DFT results

Task: estimate the PBEsol result for PdPt3 [Fm-3m].
Answer: calculated density 19.14 g/cm3, average distance from each atom to its closest neighbor 2.691 angstrom, length of lattice vector a 6.215 angstrom and average distance from the Pt site to its 8 nearest neighbors 2.691 angstrom

Task: estimate the PBEsol result for HfOS [P213] (+1.5% biaxial strain in the (001) plane).
Answer: calculated density 8.307 g/cm3, average distance from each atom to its closest neighbor 2.227 angstrom, shortest Hf–neighbor distance in the first coordination shell 2.061 angstrom, maximum distance from Hf to its first-shell neighbors 2.075 angstrom and (001) out-of-plane strain -1.447 %

Q: What does PBEsol give for ordered In0.5Ga0.5P [Fdd2, No. 43]?
A: The calculated density is 4.535 g/cm3 and the average distance from each atom to its closest neighbor is 2.406 angstrom.

In experiments on LiNiO2 (rhombohedral CsCl2I type, R-3m), the density is 4.81 g/cm³.
Q: What does PBE give for LiNiO2 [I41/amd, No. 141]?
A: The calculated density is 4.849 g/cm3, the average distance from each atom to its closest neighbor is 1.922 angstrom, the length of lattice vector a is 4.007 angstrom, the c-axis length is 8.328 angstrom and the shortest Ni–X distance (X any atom) is 1.892 angstrom.

Q: What does LDA give for zinc-blende Si0.5Ge0.5 [F-43m, No. 216]?
A: The calculated density is 4.025 g/cm3, the average distance from each atom to its closest neighbor is 2.381 angstrom, the length of lattice vector a is 5.498 angstrom and the average distance from the Si site to its 4 nearest neighbors is 2.381 angstrom.

Task: estimate the PBEsol result for CuF8Mn3 [P-42m, No. 111].
Answer: calculated density 4.651 g/cm3, average distance from each atom to its closest neighbor 2.060 angstrom, length of lattice vector a 5.129 angstrom, c-axis length 5.162 angstrom and average distance from the Cu site to its 4 nearest neighbors 2.012 angstrom

As measured, CO2 (solid, Pa-3) has a density of 1.54 g/cm³ (194.7 K, initial density of shock-experiment sample).
Task: estimate the PBE result for CO2 [P6222, No. 180].
Answer: calculated density 2.948 g/cm3, average distance from each atom to its closest neighbor 1.398 angstrom, length of lattice vector a 4.291 angstrom, c-axis length 4.663 angstrom and average distance from the C site to its 4 nearest neighbors 1.398 angstrom

Q: What does PBEsol give for Mg4SSeTe2 [Pm, No. 6]?
A: The calculated density is 3.385 g/cm3 and the average distance from each atom to its closest neighbor is 2.567 angstrom.

Q: What does PBE+D3(BJ) give for InTaCl8 [P2]?
A: The calculated density is 3.456 g/cm3, the average distance from each atom to its closest neighbor is 2.344 angstrom, the length of lattice vector a is 5.907 angstrom, the lattice parameter b is 7.829 angstrom, the c-axis length is 6.093 angstrom and the conventional unit cell angle β is 98.90 °.

Q: What does PBE give for Li3PS3Se [Amm2, No. 38]?
A: The calculated density is 2.277 g/cm3, the average distance from each atom to its closest neighbor is 2.239 angstrom, the length of lattice vector a is 8.040 angstrom, the lattice parameter b is 8.021 angstrom and the c-axis length is 10.27 angstrom.

Q: What does PBE give for Li2PtSb [F-43m, No. 216]?
A: The calculated density is 8.537 g/cm3, the average distance from each atom to its closest neighbor is 2.754 angstrom, the length of lattice vector a is 6.361 angstrom and the average distance from the Sb site to its 8 nearest neighbors is 2.754 angstrom.

Q: What does PBE give for In2PAs [P-4m2]?
A: The calculated density is 4.972 g/cm3, the average distance from each atom to its closest neighbor is 2.616 angstrom, the length of lattice vector a is 4.296 angstrom, the c-axis length is 6.071 angstrom and the shortest In–X distance (X any atom) is 2.601 angstrom.

Q: What does r2SCAN give for HfNb5N6 [R32]?
A: The calculated density is 9.329 g/cm3, the average distance from each atom to its closest neighbor is 2.208 angstrom, the length of lattice vector a is 5.185 angstrom, the c-axis length is 16.68 angstrom and the average distance from the Hf site to its 6 nearest neighbors is 2.234 angstrom.

Task: estimate the PBEsol result for Hg5S2Se2Te [C222].
Answer: calculated density 7.852 g/cm3, average distance from each atom to its closest neighbor 2.625 angstrom, length of lattice vector a 6.124 angstrom, lattice parameter b 30.49 angstrom and c-axis length 6.128 angstrom

Q: What does PBEsol give for S5SbTa [I4mm, No. 107]?
A: The calculated density is 3.330 g/cm3, the average distance from each atom to its closest neighbor is 2.352 angstrom, the length of lattice vector a is 6.060 angstrom, the c-axis length is 12.58 angstrom and the average distance from the S site to its 2 nearest neighbors is 2.570 angstrom.

Q: What does PBEsol give for Bi2NiO6Pb [R3, No. 146]?
A: The calculated density is 9.514 g/cm3, the average distance from each atom to its closest neighbor is 2.115 angstrom, the length of lattice vector a is 5.768 angstrom, the c-axis length is 14.17 angstrom and the average distance from the Pb site to its 6 nearest neighbors is 2.214 angstrom.